Relaxed structures from a DFT study of Os on In's site in InP (F-43m)

They can include metastable forms, forms that only their symmetry keeps from distorting, and reference structures, such as a clean host or a free molecule. Many lattices were held, and may come from another functional. Learned potentials proposed many of the starting structures, and made any amorphous part.

A supercell with the defect (107 In, 1 Os and 108 P atoms, charge +1), relaxed in r2SCAN:
216
Lattice="0 0 17.7201 0 17.7203 0 -17.7203 0 0" pbc="T T T"
In -11.803 0 0.001
In -5.918 0 0
In -2.919 2.919 0.024
In -8.86 2.954 0
In -11.832 5.889 -0.001
In -5.888 5.888 0
In 0 5.918 0
In -14.766 8.861 0
In -8.86 8.86 -0.001
In -2.954 8.86 0
In -11.832 11.832 0.001
In -5.889 11.832 -0.001
In 0 11.803 0
In -14.8 14.8 0.021
In -8.86 14.766 0
Os -17.716 17.716 0.005
P -16.406 1.316 1.314
P -1.317 16.406 1.314
P -10.335 1.477 1.477
P -4.437 1.474 1.474
P -13.325 4.395 1.471
P -7.382 4.428 1.474
P -1.474 4.437 1.474
P -16.243 7.385 1.477
P -10.346 7.374 1.471
P -4.428 7.382 1.474
P -13.292 10.339 1.475
P -7.374 10.346 1.471
P -1.477 10.335 1.477
P -16.247 13.285 1.474
P -10.339 13.292 1.475
P -4.395 13.325 1.471
P -13.285 16.246 1.474
P -7.385 16.243 1.477
In -2.922 0.024 2.921
In -11.818 2.948 2.948
In -0.023 2.922 2.921
In -14.772 5.903 2.948
In -2.948 11.818 2.948
In -17.699 14.8 2.92
In -5.903 14.772 2.948
In -14.8 17.698 2.921
In -8.86 0 2.954
In -5.911 2.958 2.958
In -8.861 5.905 2.951
In -2.958 5.911 2.958
In -11.816 8.86 2.951
In -5.905 8.861 2.951
In 0 8.861 2.954
In -14.763 11.81 2.957
In -8.86 11.816 2.951
In -11.81 14.763 2.958
P -13.325 1.47 4.395
P -7.382 1.474 4.428
P -1.474 1.473 4.436
P -16.25 4.395 4.395
P -10.343 4.425 4.425
P -4.43 4.43 4.43
P -13.295 7.378 4.425
P -7.384 7.384 4.427
P -1.474 7.382 4.428
P -16.245 10.339 4.428
P -10.337 10.337 4.427
P -4.425 10.343 4.425
P -13.29 13.29 4.43
P -7.378 13.295 4.425
P -1.471 13.325 4.395
P -16.247 16.246 4.435
P -10.339 16.246 4.428
P -4.396 16.25 4.396
In -11.831 -0.001 5.889
In -5.889 0.001 5.889
In 0 -0.001 5.917
In -14.772 2.948 5.902
In -8.861 2.951 5.905
In -2.958 2.958 5.911
In -11.815 5.905 5.905
In -5.908 5.908 5.908
In -0.001 5.889 5.889
In -14.769 8.86 5.905
In -8.86 8.86 5.905
In -2.951 8.862 5.905
In -11.812 11.812 5.908
In -5.905 11.815 5.905
In 0.001 11.831 5.889
In -14.763 14.763 5.91
In -8.86 14.769 5.905
In -2.948 14.772 5.902
P -16.243 1.477 7.385
P -10.346 1.47 7.374
P -4.428 1.474 7.381
P -13.295 4.425 7.377
P -7.384 4.427 7.384
P -1.474 4.428 7.381
P -16.249 7.374 7.374
P -10.338 7.382 7.382
P -4.426 7.384 7.384
P -13.293 10.337 7.384
P -7.382 10.338 7.382
P -1.47 10.346 7.374
P -16.245 13.292 7.381
P -10.337 13.293 7.384
P -4.425 13.295 7.378
P -13.292 16.246 7.381
P -7.374 16.249 7.374
P -1.477 16.243 7.385
In -14.766 0 8.86
In -8.86 0 8.861
In -2.954 0 8.86
In -11.815 2.951 8.859
In -5.905 2.951 8.862
In 0 2.954 8.86
In -14.769 5.905 8.859
In -8.86 5.905 8.86
In -2.951 5.905 8.861
In -11.815 8.86 8.86
In -5.905 8.86 8.86
In 0 8.86 8.861
In -14.769 11.816 8.861
In -8.86 11.815 8.86
In -2.951 11.815 8.859
In -11.816 14.769 8.86
In -5.905 14.769 8.859
In 0 14.766 8.86
P -13.292 1.474 10.339
P -7.374 1.471 10.347
P -1.477 1.477 10.335
P -16.246 4.428 10.338
P -10.337 4.427 10.336
P -4.425 4.425 10.343
P -13.293 7.384 10.336
P -7.382 7.382 10.338
P -1.47 7.374 10.347
P -16.249 10.347 10.346
P -10.338 10.338 10.338
P -4.426 10.336 10.336
P -13.295 13.295 10.342
P -7.384 13.293 10.336
P -1.474 13.292 10.339
P -16.243 16.243 10.335
P -10.346 16.249 10.346
P -4.428 16.246 10.338
In -11.832 0.001 11.831
In -5.888 0 11.832
In 0 0 11.802
In -2.948 2.948 11.819
In -14.763 2.958 11.809
In -8.859 2.951 11.815
In -11.812 5.908 11.812
In -5.905 5.905 11.815
In 0.001 5.888 11.832
In -14.769 8.861 11.815
In -8.86 8.86 11.815
In -2.951 8.859 11.815
In -11.815 11.815 11.815
In -5.908 11.812 11.812
In -0.001 11.832 11.831
In -14.772 14.772 11.817
In -8.861 14.769 11.815
In -2.958 14.763 11.809
P -16.247 1.474 13.284
P -10.339 1.475 13.292
P -4.394 1.47 13.326
P -13.29 4.43 13.29
P -7.377 4.425 13.295
P -1.469 4.393 13.327
P -16.246 7.382 13.292
P -10.336 7.384 13.293
P -4.425 7.377 13.295
P -13.295 10.343 13.295
P -7.383 10.336 13.294
P -1.474 10.339 13.292
P -16.25 13.325 13.325
P -10.343 13.295 13.295
P -4.43 13.29 13.29
P -13.325 16.25 13.325
P -7.382 16.246 13.292
P -1.474 16.247 13.284
In -14.8 0.023 14.799
In -8.86 0 14.766
In -17.697 2.918 14.802
In -5.901 2.948 14.772
In -11.809 2.958 14.762
In -14.763 5.911 14.762
In -8.859 5.905 14.769
In -2.948 5.901 14.772
In -11.815 8.861 14.769
In -5.905 8.859 14.769
In 0 8.86 14.766
In -14.772 11.818 14.772
In -8.861 11.815 14.769
In -2.958 11.81 14.762
In -11.818 14.772 14.772
In -5.911 14.763 14.762
In -0.024 14.8 14.799
In -2.919 17.697 14.802
P -13.284 1.473 16.247
P -7.386 1.477 16.243
P -16.247 4.436 16.247
P -10.339 4.428 16.245
P -13.292 7.382 16.246
P -7.374 7.374 16.25
P -1.477 7.385 16.243
P -16.243 10.335 16.243
P -10.346 10.346 16.25
P -4.428 10.339 16.245
P -13.325 13.325 16.25
P -7.382 13.292 16.246
P -1.473 13.284 16.247
P -10.335 16.243 16.243
P -4.437 16.247 16.246
P -4.394 4.394 16.25
P -1.309 1.309 16.412
P -16.407 16.407 16.404
In -14.799 2.922 17.697
In -2.922 14.8 17.697
